1. atomic F adsorbed on bare tetragonal W2N(001), of the β-Mo2N type, 0.68 adsorbates per nm²: RPBE (remark: the clean slab may have lower forms; the surface is metastable, as it has a lower form; a bond of the surface opens) shortest bond from adsorbate F to surface W 1.96 Å
2. atomic F adsorbed on bare WC(0001), ending in W, 1.14 adsorbates per nm²: RPBE shortest bond from adsorbate F to surface W 2.25 Å
3. XeF2 adsorbed on W(110)-(2×1)-O with 0.5 ML O in threefold hollows, coverage 0.88 per nm², reacted: split into Xe (unbound) and 2 × F (on W), 2 Xe-F bonds opened: r²SCAN+rVV10 shortest bond from adsorbate F to surface W 2.11 Å